Simulation summary

| compound | symmetry | method | remark | highest Γ-point phonon frequency [cm-1] |
|---|---|---|---|---|
| Cd2SSe | R3m | DFT-PBEsol | without LO-TO splitting | 286 |